{"formula": "amorphous In-Ga oxide (In:Ga = 1:2)", "case": "Ga atom (bonded to 4 O; to 5 O without the defect; 2.42 Å from the defect) at an O vacancy holding one H (charge +1; as H on metal; the missing O was bonded to 1 In and 2 Ga; nearest metals Ga at 1.7 Å, In at 2.2 Å, Ga at 2.4 Å, In at 3.2 Å and Ga at 3.6 Å)", "xc": "r2SCAN", "remark": "not checked against measurements; a learned potential made the glass; without the cell's charged background, about 0.2 eV higher per unit of positive charge; with the core hole its sign may differ", "initial-state Ga 1s binding-energy shift (relative to its element's mean in the defect-free film) [eV]": 0.05, "initial-state Ga 1s binding-energy shift (relative to the same atom without the defect) [eV]": 0.10}
{"formula": "Ga₂O₃ (amorphous)", "case": "Ga atom (bonded to 4 O; 3.85 Å from the defect) at interstitial H (charge +1; as a hydroxyl; nearest metals Ga at 2.4 Å, Ga at 2.4 Å, Ga at 2.8 Å, Ga at 3.0 Å and Ga at 3.3 Å)", "xc": "r2SCAN", "remark": "not checked against measurements; a learned potential made the glass; without the cell's charged background, about 0.2 eV higher per unit of positive charge; with the core hole its sign may differ", "initial-state Ga 1s binding-energy shift (relative to its element's mean in the defect-free film) [eV]": 0.56, "initial-state Ga 1s binding-energy shift (relative to the same atom without the defect) [eV]": 0.13}
{"formula": "amorphous oxide of Ga and Zn in the atomic ratio 1:1", "case": "Ga atom (bonded to 4 O; 3.05 Å from the defect) at an O vacancy holding two H (charge +2; as one H on metal and a hydroxyl; the missing O was bonded to 1 Ga and 2 Zn; nearest metals Ga at 1.7 Å, Zn at 2.1 Å, Zn at 2.1 Å, Zn at 2.9 Å and Zn at 3.8 Å)", "xc": "r2SCAN", "remark": "not checked against measurements; a learned potential made the glass; without the cell's charged background, about 0.2 eV higher per unit of positive charge; with the core hole its sign may differ", "initial-state Ga 1s binding-energy shift (relative to its element's mean in the defect-free film) [eV]": -0.25, "initial-state Ga 1s binding-energy shift (relative to the same atom without the defect) [eV]": 0.39}
{"formula": "amorphous oxide of Ga and Zn in the atomic ratio 5:1", "case": "Ga atom (bonded to 4 O and 1 H; to 4 O without the defect; 1.79 Å from the defect) at an O vacancy holding one H (charge -1; as H on metal; the missing O was bonded to 2 Ga and 1 Zn; nearest metals Ga at 1.6 Å, Ga at 1.6 Å, Zn at 2.3 Å, Ga at 2.9 Å and Ga at 3.1 Å)", "xc": "r2SCAN", "remark": "not checked against measurements; a learned potential made the glass; metals trap two of the electrons; without the cell's charged background, about 0.2 eV higher per unit of positive charge; with the core hole its sign may differ", "initial-state Ga 1s binding-energy shift (relative to its element's mean in the defect-free film) [eV]": 0.08, "initial-state Ga 1s binding-energy shift (relative to the same atom without the defect) [eV]": -0.10}
{"formula": "amorphous multicomponent oxide with In, Ga and Zn cations in a mole ratio of 1:3:6", "case": "Ga atom (bonded to 4 O; 4.00 Å from the defect) at an O vacancy with one H 2.5 Å away (charge -1; as H on metal; the missing O was bonded to 1 Ga and 2 Zn; the metals nearest to the vacant site are Zn at 1.3 Å, Ga at 1.7 Å, Ga at 2.8 Å, Zn at 2.9 Å and Zn at 3.4 Å)", "xc": "r2SCAN", "remark": "not checked against measurements; a learned potential made the glass; metals trap two of the electrons, and in HSE06 such forms are almost never as stable as charge +1; without the cell's charged background, about 0.2 eV higher per unit of positive charge; with the core hole its sign may differ", "initial-state Ga 1s binding-energy shift (relative to its element's mean in the defect-free film) [eV]": -0.46, "initial-state Ga 1s binding-energy shift (relative to the same atom without the defect) [eV]": -0.56}
{"formula": "amorphous multicomponent oxide with In, Ga and Zn cations in a mole ratio of 3:2:1", "case": "Ga atom (bonded to 4 O; 3.38 Å from the defect) at interstitial H (charge +1; as a hydroxyl; nearest metals Ga at 2.5 Å, In at 2.7 Å, Zn at 2.8 Å, Ga at 3.1 Å and In at 3.1 Å)", "xc": "r2SCAN", "remark": "not checked against measurements; a learned potential made the glass; includes a lasting rearrangement of the glass; without the cell's charged background, about 0.2 eV higher per unit of positive charge; with the core hole its sign may differ", "initial-state Ga 1s binding-energy shift (relative to its element's mean in the defect-free film) [eV]": 0.25, "initial-state Ga 1s binding-energy shift (relative to the same atom without the defect) [eV]": 0.13}
{"formula": "amorphous multicomponent oxide with In, Ga and Zn cations in a mole ratio of 2:3:1", "case": "Ga atom (bonded to 4 O; 1.68 Å from the defect) at an O vacancy (charge +2; the missing O was bonded to 2 Ga and 1 Zn; nearest metals Ga at 1.7 Å, Ga at 2.3 Å, Zn at 2.5 Å, Ga at 3.4 Å and Zn at 3.7 Å)", "xc": "r2SCAN", "remark": "not checked against measurements; a learned potential made the glass; includes a lasting rearrangement of the glass; without the cell's charged background, about 0.2 eV higher per unit of positive charge; with the core hole its sign may differ", "initial-state Ga 1s binding-energy shift (relative to its element's mean in the defect-free film) [eV]": 0.03, "initial-state Ga 1s binding-energy shift (relative to the same atom without the defect) [eV]": -0.01}
{"formula": "amorphous oxide of In and Ga in the atomic ratio 2:1", "case": "Ga atom (bonded to 5 O; 2.41 Å from the defect) at interstitial H (charge +1; as a hydroxyl; nearest metals Ga at 2.4 Å, Ga at 2.4 Å, Ga at 2.4 Å, In at 2.8 Å and In at 2.9 Å)", "xc": "r2SCAN", "remark": "not checked against measurements; a learned potential made the glass; without the cell's charged background, about 0.2 eV higher per unit of positive charge; with the core hole its sign may differ", "initial-state Ga 1s binding-energy shift (relative to its element's mean in the defect-free film) [eV]": 0.45, "initial-state Ga 1s binding-energy shift (relative to the same atom without the defect) [eV]": 0.40}
{"formula": "amorphous oxide of In and Ga in the atomic ratio 1:5", "case": "Ga atom (bonded to 4 O; 3.46 Å from the defect) at interstitial H (charge +1; as a hydroxyl; nearest metals Ga at 2.4 Å, Ga at 2.5 Å, Ga at 2.6 Å, Ga at 3.0 Å and Ga at 3.4 Å)", "xc": "r2SCAN", "remark": "not checked against measurements; a learned potential made the glass; without the cell's charged background, about 0.2 eV higher per unit of positive charge; with the core hole its sign may differ", "initial-state Ga 1s binding-energy shift (relative to its element's mean in the defect-free film) [eV]": 0.15, "initial-state Ga 1s binding-energy shift (relative to the same atom without the defect) [eV]": 0.00}
{"formula": "amorphous multicomponent oxide with In, Ga and Zn cations in a mole ratio of 3:1:2", "case": "Ga atom (with a share of the trapped electrons; neighbours O at 1.90, 1.91 and 1.92 Å; nearest metal In at 2.63 Å; 1.53 Å from the defect) at an O vacancy with one H 2.8 Å away (charge -1; as H on metal; the missing O was bonded to 1 In, 1 Ga and 2 Zn; the metals nearest to the vacant site are Ga at 1.5 Å, In at 1.8 Å, Zn at 2.7 Å, Zn at 2.9 Å and Zn at 3.0 Å)", "xc": "r2SCAN", "remark": "not checked against measurements; a learned potential made the glass; it may ionize in a larger cell; metals trap two of the electrons, and in HSE06 such forms are almost never as stable as charge +1; without the cell's charged background, about 0.2 eV higher per unit of positive charge; with the core hole its sign may differ", "initial-state Ga 1s binding-energy shift (relative to its element's mean in the defect-free film) [eV]": -0.22, "initial-state Ga 1s binding-energy shift (relative to the same atom without the defect) [eV]": -0.27}
{"formula": "amorphous multicomponent oxide with In, Ga and Zn cations in a mole ratio of 1:2:1", "case": "Ga atom (bonded to 4 O; 2.58 Å from the defect) at interstitial H (charge -1; as a hydroxyl; nearest metals Zn at 2.5 Å, Zn at 2.5 Å, Ga at 2.6 Å, Ga at 2.6 Å and Ga at 2.9 Å)", "xc": "r2SCAN", "remark": "not checked against measurements; a learned potential made the glass; metals trap two of the electrons, and in HSE06 such forms are almost never as stable as charge +1; includes a lasting rearrangement of the glass; without the cell's charged background, about 0.2 eV higher per unit of positive charge; with the core hole its sign may differ", "initial-state Ga 1s binding-energy shift (relative to its element's mean in the defect-free film) [eV]": 0.29, "initial-state Ga 1s binding-energy shift (relative to the same atom without the defect) [eV]": 0.29}
{"formula": "amorphous multicomponent oxide with In, Ga and Zn cations in a mole ratio of 1:1:2", "case": "Ga atom (bonded to 4 O; 3.05 Å from the defect) at interstitial H (charge -1; as a hydroxyl; nearest metals Ga at 2.3 Å, Zn at 2.4 Å, In at 3.0 Å, Ga at 3.1 Å and In at 3.1 Å)", "xc": "r2SCAN", "remark": "not checked against measurements; a learned potential made the glass; it may ionize in a larger cell; metals trap two of the electrons, and in HSE06 such forms are almost never as stable as charge +1; without the cell's charged background, about 0.2 eV higher per unit of positive charge; with the core hole its sign may differ", "initial-state Ga 1s binding-energy shift (relative to its element's mean in the defect-free film) [eV]": -0.04, "initial-state Ga 1s binding-energy shift (relative to the same atom without the defect) [eV]": -0.20}
{"formula": "amorphous multicomponent oxide with In, Ga and Zn cations in a mole ratio of 2:1:3", "case": "Ga atom (bonded to 4 O; 3.79 Å from the defect) at interstitial H (charge -1; as H on metal; nearest metals In at 1.9 Å, In at 2.0 Å, In at 3.0 Å, Zn at 3.5 Å and Zn at 3.6 Å)", "xc": "r2SCAN", "remark": "not checked against measurements; a learned potential made the glass; usually not the lowest form at this charge; includes a lasting rearrangement of the glass; without the cell's charged background, about 0.2 eV higher per unit of positive charge; with the core hole its sign may differ", "initial-state Ga 1s binding-energy shift (relative to its element's mean in the defect-free film) [eV]": -0.53, "initial-state Ga 1s binding-energy shift (relative to the same atom without the defect) [eV]": -0.01}
{"formula": "amorphous oxide of In and Ga in the atomic ratio 3:1", "case": "Ga atom (bonded to 4 O; 3.74 Å from the defect) at an O vacancy with one H 3.6 Å away (charge -1; as H on metal; the missing O was bonded to 3 In and 1 Ga; the metals nearest to the vacant site are Ga at 1.3 Å, In at 1.7 Å, In at 2.6 Å, In at 2.6 Å and In at 3.7 Å)", "xc": "r2SCAN", "remark": "not checked against measurements; a learned potential made the glass; metals trap two of the electrons, and in HSE06 such forms are almost never as stable as charge +1; without the cell's charged background, about 0.2 eV higher per unit of positive charge; with the core hole its sign may differ", "initial-state Ga 1s binding-energy shift (relative to its element's mean in the defect-free film) [eV]": 0.48, "initial-state Ga 1s binding-energy shift (relative to the same atom without the defect) [eV]": 0.21}
{"formula": "amorphous Ga-Zn oxide (Ga:Zn = 1:2)", "case": "Ga atom (bonded to 4 O; 3.47 Å from the defect) at an O vacancy holding one H (charge +1; as H on metal; the missing O was bonded to 1 Ga and 2 Zn; nearest metals Ga at 1.7 Å, Zn at 2.0 Å, Zn at 2.1 Å, Ga at 3.0 Å and Zn at 3.4 Å)", "xc": "r2SCAN", "remark": "not checked against measurements; a learned potential made the glass; without the cell's charged background, about 0.2 eV higher per unit of positive charge; with the core hole its sign may differ", "initial-state Ga 1s binding-energy shift (relative to its element's mean in the defect-free film) [eV]": 0.44, "initial-state Ga 1s binding-energy shift (relative to the same atom without the defect) [eV]": 0.09}
{"formula": "amorphous Ga-Zn oxide (Ga:Zn = 1:5)", "case": "Ga atom (bonded to 4 O; 3.20 Å from the defect) at an O vacancy (charge +2; the missing O was bonded to 1 Ga and 3 Zn; nearest metals Zn at 2.2 Å, Zn at 2.4 Å, Zn at 2.8 Å, Ga at 2.9 Å and Ga at 3.1 Å)", "xc": "r2SCAN", "remark": "not checked against measurements; a learned potential made the glass; includes a lasting rearrangement of the glass; without the cell's charged background, about 0.2 eV higher per unit of positive charge; with the core hole its sign may differ", "initial-state Ga 1s binding-energy shift (relative to its element's mean in the defect-free film) [eV]": -0.13, "initial-state Ga 1s binding-energy shift (relative to the same atom without the defect) [eV]": -0.13}
{"formula": "amorphous multicomponent oxide with In, Ga and Zn cations in a mole ratio of 1:4:1", "case": "Ga atom (bonded to 4 O; 3.80 Å from the defect) at an O vacancy (charge 0; the missing O was bonded to 3 Ga; nearest metals Ga at 1.5 Å, Ga at 1.7 Å, Ga at 2.5 Å, Ga at 3.3 Å and Ga at 3.5 Å)", "xc": "r2SCAN", "remark": "not checked against measurements; a learned potential made the glass; with the core hole its sign may differ", "initial-state Ga 1s binding-energy shift (relative to its element's mean in the defect-free film) [eV]": -0.26, "initial-state Ga 1s binding-energy shift (relative to the same atom without the defect) [eV]": -0.12}
{"formula": "amorphous Ga-Zn oxide (Ga:Zn = 2:1)", "case": "Ga atom (bonded to 4 O; 3.94 Å from the defect) at an O vacancy (charge 0; the missing O was bonded to 2 Ga and 1 Zn; nearest metals Ga at 1.4 Å, Ga at 1.7 Å, Zn at 2.1 Å, Ga at 3.5 Å and Ga at 3.8 Å)", "xc": "r2SCAN", "remark": "not checked against measurements; a learned potential made the glass; with the core hole its sign may differ", "initial-state Ga 1s binding-energy shift (relative to its element's mean in the defect-free film) [eV]": 0.25, "initial-state Ga 1s binding-energy shift (relative to the same atom without the defect) [eV]": 0.06}
{"formula": "amorphous multicomponent oxide with In, Ga and Zn cations in a mole ratio of 3:1:1", "case": "Ga atom (bonded to 4 O; 3.03 Å from the defect) at an O vacancy with one H 3.6 Å away (charge -1; as H on metal; the missing O was bonded to 3 In; the metals nearest to the vacant site are Ga at 1.7 Å, In at 1.7 Å, In at 2.3 Å, In at 3.1 Å and In at 3.1 Å)", "xc": "r2SCAN", "remark": "not checked against measurements; a learned potential made the glass; it may ionize in a larger cell; metals trap two of the electrons, and in HSE06 such forms are almost never as stable as charge +1; without the cell's charged background, about 0.2 eV higher per unit of positive charge; with the core hole its sign may differ", "initial-state Ga 1s binding-energy shift (relative to its element's mean in the defect-free film) [eV]": -0.12, "initial-state Ga 1s binding-energy shift (relative to the same atom without the defect) [eV]": -0.03}
{"formula": "amorphous In-Ga-Zn oxide (In:Ga:Zn = 1:1:4)", "case": "Ga atom (bonded to 4 O; 3.56 Å from the defect) at an O vacancy holding one H (charge +1; as H on metal; the missing O was bonded to 1 In and 3 Zn; nearest metals Zn at 1.8 Å, Zn at 1.8 Å, Zn at 2.0 Å, In at 2.4 Å and Ga at 3.6 Å)", "xc": "r2SCAN", "remark": "not checked against measurements; a learned potential made the glass; without the cell's charged background, about 0.2 eV higher per unit of positive charge; with the core hole its sign may differ", "initial-state Ga 1s binding-energy shift (relative to its element's mean in the defect-free film) [eV]": -0.15, "initial-state Ga 1s binding-energy shift (relative to the same atom without the defect) [eV]": -0.01}
{"formula": "melt-quenched amorphous InGaZnO₄ (quench rate 3 K/ps)", "case": "Ga atom (bonded to 4 O; 3.71 Å from the defect) at an O vacancy holding one H (charge -1; as H on metal; the missing O was bonded to 1 In, 1 Ga and 1 Zn; nearest metals Zn at 1.7 Å, In at 2.0 Å, Ga at 2.6 Å, Ga at 3.4 Å and Ga at 3.6 Å)", "xc": "r2SCAN", "remark": "not checked against measurements; a learned potential made the glass; metals trap two of the electrons, and in HSE06 such forms are almost never as stable as charge +1; without the cell's charged background, about 0.2 eV higher per unit of positive charge; with the core hole its sign may differ", "initial-state Ga 1s binding-energy shift (relative to its element's mean in the defect-free film) [eV]": 0.15, "initial-state Ga 1s binding-energy shift (relative to the same atom without the defect) [eV]": -0.02}
{"formula": "amorphous oxide of In and Ga in the atomic ratio 1:1", "case": "Ga atom (bonded to 5 O; 2.51 Å from the defect) at interstitial H (charge +1; as a hydroxyl; nearest metals Ga at 2.4 Å, Ga at 2.5 Å, Ga at 2.5 Å, Ga at 2.6 Å and In at 3.2 Å)", "xc": "r2SCAN", "remark": "not checked against measurements; a learned potential made the glass; without the cell's charged background, about 0.2 eV higher per unit of positive charge; with the core hole its sign may differ", "initial-state Ga 1s binding-energy shift (relative to its element's mean in the defect-free film) [eV]": 0.13, "initial-state Ga 1s binding-energy shift (relative to the same atom without the defect) [eV]": 0.15}
{"formula": "amorphous multicomponent oxide with In, Ga and Zn cations in a mole ratio of 1:3:2", "case": "Ga atom (neighbours O at 1.89, 1.95, 2.01 and 2.14 Å; H at 1.58 Å; nearest metal Ga at 2.81 Å; 1.58 Å from the defect) at an O vacancy with one H 3.6 Å away (charge -1; as H on metal; the missing O was bonded to 1 Ga and 3 Zn; the metals nearest to the vacant site are Zn at 1.2 Å, Ga at 1.6 Å, Zn at 2.4 Å, Ga at 3.0 Å and Ga at 3.5 Å)", "xc": "r2SCAN", "remark": "not checked against measurements; a learned potential made the glass; metals trap two of the electrons, and in HSE06 such forms are almost never as stable as charge +1; without the cell's charged background, about 0.2 eV higher per unit of positive charge; with the core hole its sign may differ", "initial-state Ga 1s binding-energy shift (relative to its element's mean in the defect-free film) [eV]": 0.13, "initial-state Ga 1s binding-energy shift (relative to the same atom without the defect) [eV]": 0.35}
{"formula": "amorphous multicomponent oxide with In, Ga and Zn cations in a mole ratio of 2:1:1", "case": "Ga atom (bonded to 4 O; 3.58 Å from the defect) at an O vacancy holding one H (charge -1; as H on metal; the missing O was bonded to 1 In, 1 Ga and 1 Zn; nearest metals Ga at 1.5 Å, In at 1.9 Å, Zn at 2.4 Å, Ga at 3.4 Å and Ga at 3.6 Å)", "xc": "r2SCAN", "remark": "not checked against measurements; a learned potential made the glass; it may ionize in a larger cell; metals trap two of the electrons, and in HSE06 such forms are almost never as stable as charge +1; without the cell's charged background, about 0.2 eV higher per unit of positive charge; with the core hole its sign may differ", "initial-state Ga 1s binding-energy shift (relative to its element's mean in the defect-free film) [eV]": -0.25, "initial-state Ga 1s binding-energy shift (relative to the same atom without the defect) [eV]": 0.00}